At the DFT-r2SCAN level, tetragonal Mg₃Pt₂Ag (#123) shows a wavelength at the reflectance minimum of 480 nm and a reflectance at the dip of 61 %.
According to DFT-r2SCAN, rhombohedral V₂AuC (#166) has a wavelength at the reflectance minimum of 740 nm and a reflectance at the dip of 56 %.
At the DFT-r2SCAN level, tetragonal RbNaN₄ (#141) shows a wavelength at the reflectance minimum of 430 nm and a reflectance at the dip of 0.0 %.
At the DFT-r2SCAN level, Ba3Cu4Si4 (C2/m) shows a wavelength at the reflectance minimum of 440 nm and a reflectance at the dip of 33 %.
According to DFT-r2SCAN, rhombohedral Sc₄PdPt₂ (#166) has a wavelength at the reflectance minimum of 410 nm and a reflectance at the dip of 29 %.
At the DFT-r2SCAN level, RuRhGaSi (F-43m) shows a wavelength at the reflectance minimum of 560 nm and a reflectance at the dip of 45 %.
According to r2SCAN+rVV10, La4GeSbSe2 (P2/m) has a wavelength at the reflectance minimum of 610 nm and a reflectance at the dip of 29 %.
According to r2SCAN+U, orthorhombic NiRhO₄ (#65) has a wavelength at the reflectance minimum of 440 nm and a reflectance at the dip of 25 %.
According to DFT-r2SCAN, CrMnAl4 (P4/mmm) has a wavelength at the reflectance minimum of 620 nm and a reflectance at the dip of 46 %.
According to DFT-r2SCAN, orthorhombic LaNi₄Sn₆ (#42) has a wavelength at the reflectance minimum of 500 nm and a reflectance at the dip of 51 %.
At the DFT-r2SCAN level, cubic ScRuPtIn (#216) shows a wavelength at the reflectance minimum of 530 nm and a reflectance at the dip of 43 %.
According to DFT-r2SCAN, ScPd2Au (Pmmn) has a wavelength at the reflectance minimum of 680 nm and a reflectance at the dip of 46 %.